Simulation summary

Formula, System, Method, Remark, Result
"Ir(111)-(2×2)-O (θ = 1/4, fcc sites)", "surface Ir atom (bonded to 9 Ir, and to Cl of the adsorbate; 1.2 Å below the adsorbate-free surface's top heavy atom; one of 3 alike) beside reacted SOCl2 (split into ClOS (on Ir and O) and Cl (on Ir)), surface coverage 0.98 nm⁻²", PBEsol ΔSCF on r²SCAN+rVV10 geometries, other products may be lower, "core-level Ir 4f7/2 binding energy (from the Fermi level, calibrated to one measured line) 60.59 eV; core-level Ir 4f7/2 binding-energy shift (relative to the substrate's own line) -0.22 eV"
"hydroxylated monoclinic HfO2(-111), with 2.3 terminal OH and 2.3 bridging OH per nm²", "Ir atom (in C10H14IrO4; bonded to 4 O, and to 2 O of the surface) of the adsorbed product of the step O-H* + Ir(acac)3 → O-Ir(acac)2* + Hacac, coverage 0.76 per nm²", HSE06 ΔSCF on r²SCAN+rVV10 geometries, "its lab check passed, but had no case like this; its calibration, in a metal, may not carry over; the product may have lower forms; less sure for a transition metal in a compound", "core-level Ir 4f7/2 binding energy (from the vacuum level of the adsorbate-free surface, calibrated to one measured line) 67.48 eV"